## InTe₂Se in P2₁/m, monoclinic
r2SCAN + spin-orbit coupling results
remark: The undoped crystal's own electrons and holes change the coefficient by 10 μV/K or more up to 10²¹ per cm³ at 300 K, up to 10²¹ at 600 K and up to 10²¹ at 900 K, and the second set's often at heavier doping and lower temperature too. Those values, of which some even have their sign reversed, hang on the overlap, and on giving electrons and holes the same relaxation time. r2SCAN can close a real gap
undoped Seebeck coefficient at 900 K: -1 μV/K

## Cu₂GeO₃ in Cc, monoclinic
HSE06 + spin-orbit coupling results
undoped Seebeck coefficient at 900 K: -731 μV/K

## tetradymite (Bi2Te2S) in R-3m
HSE06 + spin-orbit coupling results
undoped thermopower at 900 K with ∇T along a: -72 μV/K

## silver indium selenide AgIn₅Se₈ in P4̄2m, tetragonal
HSE06 + spin-orbit coupling results
undoped Seebeck coefficient at 600 K: -723 μV/K